Compound  Symmetry  Case  Functional  Result
Cr2Ag2O7  #2  -  r²SCAN  lattice constant a 6.791 Å; b 6.983 Å; length of lattice vector c 7.054 Å
Al10Nb3Ti3  #65  Hf dopant on a Nb site (Hf_Nb) (next to 12 Al), 1 of 6 replaced  r²SCAN  lattice constant a 7.850 Å; b 16.69 Å; length of lattice vector c 3.928 Å; average nearest-neighbor distance at the 12-coordinate dopant site 2.870 Å; volume change per atom 0.858 %
Cu2LaGeSi  #107  -  r²SCAN  lattice constant a 4.187 Å; length of lattice vector c 10.01 Å
LaScAl4  Pmma  Si substituting for Al (site 1 of 3), 1 in 16  r²SCAN  lattice constant a 5.465 Å; b 5.584 Å; length of lattice vector c 7.861 Å; average nearest-neighbor distance at the 6-coordinate dopant site 2.718 Å; volume change per atom -0.883 %